Computed values

Sc-doped layered hexagonal GaN (41.7% of cation sites, layers held flat), εxx = εyy = +2% referred to the wurtzite phase's (0001) plane, one SQS realization, Ga₂₈Sc₂₀N₄₈ by r2SCAN+rVV10 → volume per cation 23.28 Å^3, lattice parameter ratio c/a 1.368, average in-plane stress (positive = tensile, negative = compressive) -10.2 GPa
alpha-quartz SiO2 in P3221, As on O's site, with the pure elements as reservoirs by HSE06 hybrid DFT (remark: not checked against measurements) → defect formation energy E^f for a mid-gap Fermi level 7.17 eV, favored charge state for the Fermi level at the gap center 0.00 e, charge-state +4 formation energy (EF at the VB maximum) 0.67 eV, charge-state +3 formation energy (EF at the VB maximum) 1.18 eV, charge-state +2 formation energy (EF at the VB maximum) 2.42 eV, charge-state +1 formation energy (EF at the VB maximum) 4.62 eV
H-covered Al(111) (0.9 H atoms per nm² on the terrace), etch step *AlH + *H → AlH2(g) (the Al is an adatom, and takes H from the terrace), 1.10 nm² surface cell by RPBE//r2SCAN+rVV10 (remark: not checked against measurements; the open-shell product is less sure) → reaction energy of the product desorption step 1.97 eV
NaCl-type AlN with Hf on 12.5% of cation sites, compensated by 4.17% cation-site vacancies, zero pressure, one Al₄₀Hf₆N₄₈ SQS by DFT-LDA (remark: the same calculation in r2SCAN+rVV10 missed its lab check) → E − Ewz 107.9 meV per formula unit
dissociation step *CHOH → *CH + *OH on the (321) facet of Mo by rev-vdW-DF2 (remark: this method missed its lab check) → transition-state energy relative to the adsorbed reactant 0.25 eV
Σ3 (111) symmetric tilt grain boundary about the [1-10] axis in CsCl-type NiAl, with Si substituting for Al, solute coverage of 7.04 nm⁻² by LAK + Landauer transport (remark: the same calculation in r2SCAN missed its lab check on pure metals' clean boundaries; may not be converged) → increase in resistance-area product over the clean boundary 0.201 fΩ m², resistance–area product (RA) 0.919 fΩ m², average probability of electron reflection 49.8 %, areal Landauer conductance 0.5414 ×10¹⁵ S/m²
InGaZnO₄ in the amorphous state, O atom (bonded to 1 Ga and 2 Zn; 3.01 Å from the defect) at an O vacancy holding two H (charge 0; as two H on metals; the missing O was bonded to 1 In, 1 Ga and 1 Zn; nearest metals Ga at 1.8 Å, Zn at 2.2 Å, In at 2.3 Å, Zn at 2.8 Å and Ga at 3.6 Å) by r2SCAN meta-GGA (remark: such values missed their lab check; a learned potential made the glass; includes a lasting rearrangement of the glass) → ¹⁷O C_Q 4.62 MHz, ηQ 0.78
amorphous mixed oxide of indium, gallium and zinc in the atomic proportions 4:2:3, O atom (bonded to 1 In and 2 Ga; 3.39 Å from the defect) at an O vacancy holding one H (charge +1; as H on metal; the missing O was bonded to 2 In and 2 Ga; nearest metals Ga at 1.8 Å, Ga at 2.1 Å, In at 2.5 Å, In at 2.5 Å and Zn at 3.2 Å) by r2SCAN meta-GGA (remark: such values missed their lab check; a learned potential made the glass) → ¹⁷O C_Q 5.55 MHz, ηQ 0.20